compound, space group, system, functional, remark, result
NaIBr2, No. 166, -, PBEsol+D3, doubtful: it relaxed to a cell whose proportions differ from the given one's by over 8%, effective mass of electrons 0.35 m_e
HfSi3C4, No. 38, Amm2 order, r²SCAN, -, median ħω of optical transitions 5.955 eV